Computed values

Calculations on Zr2AuNiCu2In2 (P-4m2, No. 115) with optPBE-vdW yield an E_form of -0.3 eV/atom.
Calculations on CoAu3Ni3 (Imm2, No. 44) with r2SCAN-L (remark: doubtful: it includes the strain energy of another functional's geometry) yield an E_form of 0.2 eV/atom.
With GGA-PBEsol, we obtain for ordered Ge0.5Si3.5C (Cm, No. 8) an E_form of 0.2 eV/atom.
Calculations on Na2H4GaO4Cl (P4/nmm) with AM05 (remark: doubtful: it includes the strain energy of another functional's geometry) yield an E_form of -1.5 eV/atom.
With r²SCAN, we obtain for SiSb4Se7 (P-3m1, No. 164) (remark: doubtful: it includes the strain energy of another functional's geometry) an E_form of -0.2 eV/atom.
Calculations on BaCaHg2Bi4 (Imma) with LDA (remark: doubtful: it includes the strain energy of another functional's geometry) yield an E_form of -0.6 eV/atom.
Calculations on Mn2Co3Zn (P-3m1, No. 164) with PET-OMat-S (machine-learned potential) yield an E_form of 0.0 eV/atom.
Calculations on MgAuSn2 (Cmcm) with LDA (remark: doubtful: it includes the strain energy of another functional's geometry) yield an E_form of -0.2 eV/atom.